- BaCa4Cd (space group P4/mmm), +3% biaxial strain in the (001) plane: LDA (remark: doubtful) energy difference ΔE with respect to the unstrained lattice 5.187 meV atom⁻¹
- LaRh2Zn3 (space group P6/mmm, no. 191), +1% strain applied along the [1-100] axis: PET-MAD-S 1.6 (machine-learned potential) energy difference ΔE with respect to the unstrained lattice 0.308 meV atom⁻¹, uniaxial stress (tension positive) 0.566 GPa
- Sc3Zn2Ga (space group P-3m1, no. 164), biaxially strained by +0.8% in the (0001) plane: PET-OMat-S (machine-learned potential) energy difference ΔE with respect to the unstrained lattice 1.404 meV atom⁻¹, average of the two in-plane principal stresses (tension taken as positive) 1.468 GPa
- SnSiGe2 (space group P-4m2, no. 115), biaxially strained by -2.25% in the (001) plane: PBEsol energy difference ΔE with respect to the unstrained lattice 9.386 meV atom⁻¹, average of the two in-plane principal stresses (tension taken as positive) -2.744 GPa
- Pb5S2Se2Te (space group R3m, no. 160), uniaxially strained by +2% along [0001], zero transverse strain: AM05 energy difference ΔE with respect to the unstrained lattice 2.588 meV atom⁻¹, uniaxial stress (tension positive) 1.467 GPa
- silver aluminium sulfide (AgAlS2) (space group P3m1, no. 156), biaxially strained by +0.5% in the (10-10) plane: SCAN+rVV10 energy difference ΔE with respect to the unstrained lattice 0.487 meV atom⁻¹, average of the two in-plane principal stresses (tension taken as positive) 0.693 GPa
- RbLiCdO2 (space group C2/m, no. 12), biaxially strained by +3% in the (001) plane: r2SCAN energy difference ΔE with respect to the unstrained lattice 9.365 meV atom⁻¹, average of the two in-plane principal stresses (tension taken as positive) 2.981 GPa
- Ga3AlNAs3 (space group Pm), +1% biaxial strain in the (001) plane, other dimensions held: PBEsol energy difference ΔE with respect to the unstrained lattice 2.406 meV atom⁻¹, average of the two in-plane principal stresses (tension taken as positive) 1.976 GPa